[r2SCAN+D3(BJ)-ATM] tetragonal ScV2Ga4 (space group I4/mmm), (101) facet, 12.0 Å film: D(E) averaged from about 0.2 eV below to about 0.2 eV above EF = 0.696 states/eV per atom
[HISS] cubic TiRhCoZn (space group F-43m), (110) facet, 10.4 Å film: calculated energy gap = 0.00 eV
[vdW-DF-cx] orthorhombic Ca2MgAu3Al4 (space group C222), substitutional lead on the aluminum site (site 1 of 3), 1 in 12 (remark: doubtful: it includes the strain energy of another functional's geometry): substitution energy E_sub = 1.23 eV
[r2SCAN+SOC] tetragonal CoSn2 (space group I4/mcm), substitutional nickel on the tin site, 25% Ni: D(E) averaged from about 0.4 eV below to about 0.4 eV above EF = 0.706 states/eV per atom
[r2SCAN+D3(BJ)-ATM] tetragonal SrCaO2 (space group P4/mmm), (110) facet, 22.3 Å film: surface energy = 0.75 J m-2
[r2SCAN] monoclinic LaZrTe3 (space group C2/m), substitutional tungsten on the zirconium site, 1 in 6: a = 15.84 Å, b-axis lattice constant = 4.148 Å, c-axis lattice parameter = 11.60 Å, mean dopant-site bond length (CN = 6) = 2.876 Å, change in cell volume per atom = -1.342 %
[HSE12s] trigonal Li2TiN2 (space group P-3m1), (11-20) facet, 9.1 Å film: calculated energy gap = 2.68 eV
[HSE06] hexagonal Pt2B (space group P6_3/mmc), (10-11) facet, 9.8 Å film (remark: doubtful: it includes the strain energy of another functional's geometry): surface energy = 1.11 J m-2
[HSE12] Sb2SeTe2 (space group P2/m), sheet, 1 layer: CBM depth below vacuum = 4.40 eV
[SCAN] Pb6SnTe7 (space group R-3), Bi substituting for Te (next to 5 Pb and 1 Sn), 1 in 14: calculated HOMO-LUMO gap = 0.000 eV
[PBEsol+DMFT] Ru2Ge3 (space group P-4c2): largest lasting magnetic moment of any d shell in the paramagnetic regime = 0.047 μ_B, largest unscreened (instantaneous) d-shell local moment = 1.460 μ_B
[PBEsol] orthorhombic USi (space group Pnma), (010) facet, 3.5 Å film (remark: doubtful): maximum local spin moment = 2.353 μ_B
[SOGGA] tetragonal LaRuIrP2 (space group P4/nmm) (remark: doubtful: it includes the strain energy of another functional's geometry): formation energy from the elements = -1.11 eV atom⁻¹
[MS0] double perovskite LiLa2ReO6, neutral lithium-on-lanthanum antisite, 40-atom cell: total spin moment per cell = 6.002 μ_B, maximum local spin moment = 1.443 μ_B
[HSE06] monoclinic Sr2Na4Se3S (space group Cm) (remark: doubtful: it includes the strain energy of another functional's geometry): ΔH_mix relative to SrNa2S2 (P-3m1) and SrNa2Se2 (P-3m1) = 4.352 meV per atom
[PBEsol] monoclinic BaSr5In2Ga2Sn4 (space group C2): D(E) averaged from about 0.4 eV below to about 0.4 eV above EF = 0.371 states/eV per atom, ΔH_mix relative to Ba3InGaSn2 (Imm2) and Sr3InGaSn2 (Imm2) = 7.542 meV per atom